Simulation summary

Formula & Space group & Method & Enthalpy of formation [eV per atom] \\
\hline
Co2SSe & P4mm & rev-vdW-DF2 & -0.39 \\